Calculated properties

NaAgPtCl6 [P312] was studied in SevenNet-0 (machine-learned potential), where its shear modulus (Hill average) equals 6.56 GPa, its Young's modulus (Hill average) equals 17.50 GPa, its elastic constant C11 equals 31.99 GPa, its elastic constant C12 equals 19.63 GPa, its elastic constant C13 equals 9.87 GPa and its elastic constant C33 equals 21.97 GPa.

Within r2SCAN, GaB2P2Sb [P3m1] is found to have a lattice constant a of 3.599 Å, a lattice constant c of 8.906 Å, a density of 4.572 g/cm³ and a mean distance to the nearest neighbour of 2.122 Å.

Within r2SCAN, the Ti-Cr compound TiCr₂ [Fd3̄m, #227] (remark: without LO-TO splitting) is found to have a top optical phonon of 411 cm⁻¹.

sodium silver fluoride (NaAgF₂) [P6₃/mmc, #194] was studied in r2SCAN+rVV10, where its volume equals 12.9 Å³ per atom.

Within r2SCAN-L, Cs₅HBr₂F₂ [C2/m, #12] (remark: doubtful: the cell and its end members may not have kept one structure) is found to have an energy of mixing from Cs5HF4 and Cs5HBr4 in the C2/m structure of 39.22 meV/atom.

iron nickel copper nitride (FeNi₂CuN) [P4/mmm, #123] was studied in MACE-MPA-0 (machine-learned potential), where its volume equals 10.6 Å³ per atom.

ordered Cd₀.₃₇₅Zn₀.₆₂₅O [P3m1, #156] was studied in HSE06, where its calculated smallest direct gap equals 1.298 eV.

KIBr₂ [R3̄m, #166] was studied in HSE06, where its elastic constant C44 equals 5.02 GPa.